Computed values

DD-r²SCAN predicts that a Ta interstitial defect in monoclinic HfO2 (overall spin moment 1 μB when the defect charge is +4, 0 μB when it is +3) (remark: the spin is unsure; an unsure charge correction; such barriers missed their lab check, and real ones can be far lower) has a classical electron capture barrier at charge +4 from the configuration coordinate diagram of 1.75 eV and a nonradiative electron capture barrier in the Marcus approximation, charge state +4 before capture of 1.47 eV.